When Mg₃RuPd₂InPb₂ (space group Amm2) is calculated with rev-vdW-DF2, the DOS near EF (about ±0.2 eV) is 0.463 states/eV per atom.
When Au2Cu (space group Cmcm) (+2% biaxial strain in the (001) plane) is calculated with r²SCAN, the DOS near EF (about ±0.2 eV) is 0.273 states/eV per atom, the elastic strain energy is 4.386 meV per atom and the mean biaxial stress (tension positive) is 2.362 GPa.